First-principles data

[DFT-r2SCAN] CeSrN2 (space group #166) (remark: without LO-TO splitting): highest Γ-point phonon frequency = 498 cm-1
[r2SCAN+rVV10] Hg3SiS2F6 (space group #164) (remark: has imaginary modes): frequency of the most unstable phonon mode = -47 cm-1, highest phonon frequency ω_max = 763 cm-1, zone-center wavenumber ν_LO of the highest longitudinal mode = 763 cm-1
[DFT-r2SCAN] Li8SiO6 (space group #185): maximum longitudinal piezoelectric modulus e = 0.13 C m⁻², maximum longitudinal piezoelectric strain coefficient = 0.6 pC/N, largest shear piezoelectric modulus d = 0.8 pC/N, magnitude of the piezoelectric charge constant under hydrostatic pressure = 1.3 pC/N, max. longitudinal piezo voltage constant g = 10.1 mV m/N, maximum thickness-mode electromechanical coupling coefficient k_t² = 0.2 %
[DFT-r2SCAN] CaZrB2O6 (space group #148): one-dimensional r.m.s. amplitude of vibration of calcium atoms at 0 K = 0.049 angstrom, one-dimensional r.m.s. amplitude of vibration of zirconium atoms at 0 K = 0.035 angstrom, one-dimensional r.m.s. amplitude of vibration of boron atoms at 0 K = 0.052 angstrom, one-dimensional r.m.s. amplitude of vibration of oxygen atoms at 0 K = 0.057 angstrom
[DFT-r2SCAN] CuBiOSe (space group #129): ε_inf = 12.9, lattice contribution to the permittivity ε_latt = 90.8, real part of the refractive index = 3.60, birefringence Δn = 0.260, normal-incidence reflectance below the band gap = 0.319, α_e = 13.2 Å³ per formula unit
[HSE06 + SOC] AlIn2N3 (space group #36), electrons in the conduction band: maximum power factor divided by relaxation time at 300 K = 1.7 ×10¹⁰ W/(m K² s), maximum power factor divided by relaxation time at 600 K = 4.7 ×10¹⁰ W/(m K² s), maximum power factor divided by relaxation time at 900 K = 8.5 ×10¹⁰ W/(m K² s)
[DFT-r2SCAN] TaSmNaKO5 (space group #129): phonon free energy at 50 K = 57 meV per atom, phonon free energy at 100 K = 55 meV per atom, phonon free energy at 200 K = 42 meV per atom, phonon free energy at 298 K = 21 meV per atom, phonon free energy at 600 K = -81 meV per atom, phonon free energy at 1000 K = -272 meV per atom
[DFT-r2SCAN] ZnMnCr4Se8 (space group F-43m) (remark: without LO-TO splitting): highest Γ-point phonon frequency = 294 cm-1
[r2SCAN+rVV10] AlBa3S4Br (space group #62), at T = 300 K: median free path ℓ of the phonons that carry heat = 19 nm, median velocity of the phonons responsible for heat conduction = 2.1 km s⁻¹, median relaxation time of heat-carrying phonons = 8.3 ps
[DFT-r2SCAN] CsVN2 (space group Fd-3m), at 600 K: lattice component of thermal conductivity (κ_l) = 4.3 W/(m·K), κ_lat without phonon-isotope scattering = 4.3 W/(m·K), κ_L at 100 nm grain size = 4.1 W/(m·K), lattice thermal diffusivity = 2.0 mm²/s, C_V = 2.14 MJ/(m³ K), mode-heat-capacity-weighted average anharmonic linewidth as a percentage of frequency = 5.8
[r2SCAN+rVV10] K3SbSeS3 (space group #161), at T = 300 K: κ_L,a = 0.38 W/(m·K), κ_ph ∥ b = 0.38 W/(m·K), LTC along the c-axis = 0.47 W/(m·K)
[r2SCAN + SOC] Ba2YAg5S6 (space group C2/m): intrinsic conductivity normalised by the scattering time τ along the axis of highest σ at 900 K = 0.00041 ×10¹⁸ per Ω m s, intrinsic conductivity per relaxation time σ/τ at 900 K along the second most conductive axis = 0.00018 ×10¹⁸ per Ω m s, undoped electrical conductivity normalised by relaxation time τ (third principal axis, 900 K) = 7e-05 ×10¹⁸ per Ω m s
[r2SCAN+rVV10 and r2SCAN] K2S2 (space group #189) (remark: signs depend on the cell's orientation): e11 coefficient = -0.05 C m⁻²
[HSE06 + SOC] CuAg2AsO4 (space group #1), electrons in the conduction band: Seebeck coefficient S at T = 900 K and doping concentration 1e+18 cm⁻³ = -555 μV/K, Seebeck coefficient S at T = 900 K and doping concentration 1e+19 cm⁻³ = -380 μV/K, Seebeck coefficient S at T = 900 K and doping concentration 1e+20 cm⁻³ = -191 μV/K
[DFT-r2SCAN] MgCdS2 (space group P-4m2), at 300 K: κ_L,a = 10 W/(m·K), κ_ph ∥ b = 10 W/(m·K), LTC along the c-axis = 6.5 W/(m·K)
[r2SCAN+U] Y2MnO8As (space group #119), at T = 600 K: frequency at which the normalised accumulated lattice thermal conductivity for 100 nm crystallites reaches 50% = 88 cm-1, frequency at which the normalised accumulated lattice thermal conductivity for 100 nm crystallites reaches 90% = 211 cm-1